Calculations on the barium tantalum niobium oxide Ba5TaNb3O15 in P3m1 with DFT-r2SCAN yield an excess enthalpy over a mechanical mixture of P-3m1 Ba5Ta4O15 and P-3m1 Ba5Nb4O15 of -4.380 meV/atom.